DFT results

Hf3TiP4 [P3m1], at 7.5 GPa by r2SCAN (remark: without LO-TO splitting) => highest zone-center phonon frequency 418 cm-1
SbS [P-3m1] by LDA (remark: doubtful: it relaxed to a cell whose proportions differ from the given one's by over 8%; without LO-TO splitting) => highest zone-center phonon frequency 276 cm-1
MgAg$_{2}$SnSe$_{4}$ [I$\bar{4}$2m] by MACE-MPA-0 (machine-learned potential) (remark: without LO-TO splitting) => highest zone-center phonon frequency 243 cm-1
fluorite-type nickel disilicide, +2% [110] uniaxial strain by PBEsol (remark: without LO-TO splitting) => highest zone-center phonon frequency 346 cm-1